DFT results

| Compound | Symmetry | Functional | Formation energy [eV per atom] |
|---|---|---|---|
| Ag2CdPb | F-43m, No. 216 | DFT-PBEsol | 0.14 |